Calculated properties

Formula, Case, Theory, Remark, Result
O vacancy with added S near the amorphous Al2O3/amorphous InGaZnO4 interface, 0.7 angstroms inside the InGaZnO4 (amorphous) from interface 2, hybrid DFT (HSE06), one site in one model; the passivant doesn't stay bonded at the defect; its depth differs with its charge, "total spin moment in charge state +5 1 Bohr magnetons; S–O bond length, the shortest bond of the S atom, in charge state +5 1.495 Å; IAO charge of the S atom, charge state +5 1.26 e; max. Hirshfeld spin per atom (S, q = +5) 0.50 Bohr magnetons"
N on Ge's site with added H near the interface of GeO2 on Ge(001), 4.0 Å into the Ge from interface 1, hybrid DFT (HSE06), one site in one model, "total spin moment in charge state -1 1 Bohr magnetons; max. Hirshfeld spin per atom (Ge, q = -1) 0.14 Bohr magnetons"
regular C-C bond with an added N atom near the SiO2/polar-face 4H-SiC interface (model 4), "1.1 Å inside 4H-SiC from interface 1, SiO2/4H-SiC on the (0001) Si face", hybrid DFT (HSE06), one site in one model; the passivant doesn't stay bonded at the defect; the defect moves or rebonds away from this site, "total spin moment in charge state 0 1 Bohr magnetons; N–Si bond length, the shortest bond of the N atom, in charge state 0 1.741 Å; IAO charge of the N atom, charge state 0 -1.08 e; max. Hirshfeld spin per atom (C, q = 0) 0.61 Bohr magnetons"
O vacancy near the interface of SiO2 on relaxed Si0.25Ge0.75(001), "d = 4.0 Å from interface 1 into a-SiO2, local coordination 2 × Si", hybrid DFT (HSE06), one site in one model, "total spin moment in charge state +1 1 Bohr magnetons; shortest distance between Si atoms on opposite sides of the vacancy, charge state +1 4.24 Å; max. Hirshfeld spin per atom (Si, q = +1) 0.67 Bohr magnetons"
B interstitial near the Si(001) interface with Si4O5N2, "0.5 Å into the amorphous Si4O5N2 from interface 2, bonded to 1 O + 2 Si at charge +1, bonded to 1 N + 1 O + 1 Si at charge -1", hybrid DFT (HSE06), one site in one model, "total spin moment in charge state -1 0.00 Bohr magnetons; B–O bond length, the shortest bond of the B atom, in charge state -1 1.335 Å; IAO charge of the B atom, charge state -1 0.12 e"
interstitial Ga near the interface of amorphous Al2O3 on amorphous InGa3Zn2O8, "5.2 Å into the amorphous Al2O3 from interface 2, bonded to 4 O at charge +3, bonded to 1 O at charge +1", hybrid DFT (HSE06), one site in one model, "total spin moment in charge state +3 0.00 Bohr magnetons; Ga–O bond length, the shortest bond of the Ga atom, in charge state +3 1.832 Å; IAO charge of the Ga atom, charge state +3 1.21 e"
N replacing O near the interface of an amorphous HfO2 layer on amorphous InGaZn4O7, "layer: amorphous InGaZn4O7, distance from interface 2: 0.8 Å, bonded atoms: 1 Hf + 1 In + 2 Zn", hybrid DFT (HSE06), one site in one model, "total spin moment in charge state +2 1 Bohr magnetons; N–O bond length, the shortest bond of the N atom, in charge state +2 1.349 Å; IAO charge of the N atom, charge state +2 -0.45 e; max. Hirshfeld spin per atom (N, q = +2) 0.67 Bohr magnetons"
a Ga vacancy with added 3 H near the interface of Al2SiO5 on GaN(0001), "3.5 Å into the GaN from interface 1, the Ga face, (0001), of GaN against Al2SiO5", hybrid DFT (HSE06), one site in one model; its depth differs with its charge, "total spin moment in charge state +5 1 Bohr magnetons; max. Hirshfeld spin per atom (N, q = +5) 0.37 Bohr magnetons"
"S added to a Ga dangling bond backed by two As and one O, near the interface between Al2O3 and the cation-terminated (001) face of In0.5Ga0.5As", "0.4 Å deep in In0.5Ga0.5As, from interface 1 at its cation-terminated top (001) face bordering Al2O3", hybrid DFT (HSE06), one site in one model; the passivant also bonds to other atoms, "total spin moment in charge state -1 0.00 Bohr magnetons; S–Ga bond length, the shortest bond of the S atom, in charge state -1 2.333 Å; IAO charge of the S atom, charge state -1 -0.37 e"
V_In + 3 H near the a-HfO2/a-In2O3 interface, 3.0 angstroms inside the In2O3 (amorphous) from interface 1, hybrid DFT (HSE06), one site in one model, total spin moment in charge state +6 0.00 Bohr magnetons
"near-interface Ge dangling bond (back bonds: 2 Ge, 1 O) in SiO2 on Ge(001)", 0.6 Å from interface 1 on the Ge side, hybrid DFT (HSE06), one site in one model, "total spin moment in charge state 0 1 Bohr magnetons; Ge–O bond length, the shortest bond of the Ge atom, in charge state 0 1.777 Å; IAO charge of the Ge atom, charge state 0 0.54 e; max. Hirshfeld spin per atom (Ge, q = 0) 0.48 Bohr magnetons"
O vacancy–La complex (2 La in place of 2 neighbouring Hf) near the interface between monoclinic HfO2(001) and amorphous SiO2, "defect depth 0.2 Å from interface 1, host m-HfO2", hybrid DFT (HSE06), one site in one model, "total spin moment in charge state -1 1 Bohr magnetons; max. Hirshfeld spin per atom (Si, q = -1) 0.49 Bohr magnetons"
O vacancy with added Cl near the interface of amorphous SiO2 on β-Ga2O3(-201), site 1.0 Å deep in the β-Ga2O3 layer from interface 1, hybrid DFT (HSE06), one site in one model, "total spin moment in charge state -1 0.00 Bohr magnetons; Cl–Ga bond length, the shortest bond of the Cl atom, in charge state -1 2.220 Å; IAO charge of the Cl atom, charge state -1 -0.07 e"
N on Si's site with added H near the interface of pseudomorphic Si0.75Ge0.25 on Si(001), "d_int = 3.1 Å (in Si0.75Ge0.25, from interface #1)", hybrid DFT (HSE06), one site in one model, total spin moment in charge state 0 0.00 Bohr magnetons
an O vacancy with added 2 F near the interface of SiO2 on relaxed Si0.5Ge0.5(001), 0.0 Å into the amorphous SiO2 from interface 1, hybrid DFT (HSE06), one site in one model, total spin moment in charge state 0 0.00 Bohr magnetons
a Ga vacancy with added H near the interface of SiO2 on the polar faces of GaN, "3.3 Å into the GaN from interface 1, the Ga face, (0001), of GaN against SiO2", hybrid DFT (HSE06), one site in one model; the defect moves or rebonds away from this site, "total spin moment in charge state +2 0.00 Bohr magnetons; H–N bond length, the shortest bond of the H atom, in charge state +2 1.021 Å; IAO charge of the H atom, charge state +2 0.28 e"